[PBEsol+DMFT at 600 K] Li₂CoO₃ (C2/m), double counting: following, kelvin: 600: share of the density of states projected onto magnetic ions at the poorer gap edge in dynamical mean-field theory (0 if there is no gap or a wide band sets it) = 0.0 %
[HSE06] K₂ThO₃ (P6₃/mcm): theoretical direct band gap = 4.35 eV
[r2SCAN+rVV10] CuTe₂Br (P2₁/c): energy relative to the most stable decomposition products = -40 meV/atom
[HSE06] cesium hexafluorogermanate (Fm3̄m): enthalpy of formation = -2.9 eV per atom
[r2SCAN] HgIrF₆ (R3̄): maximum local magnetic moment = 0.52 μ_B, magnetisation μ_0M = 0.00 T, energy advantage of parallel spin alignment over the best alternative arrangement = 0.0 meV per magnetic atom
[r2SCAN+rVV10] AcCuCl4 (P-6): enthalpy of formation = -2.1 eV per atom
[RPBE against the same structure] rutile niobium dioxide, compare: structure: RPBE energy relative to the lower-energy structure reported for its trial = 35 meV/atom
[PBE] LaPtGe (P6₃/mmc): volume per atom = 23 Å³/atom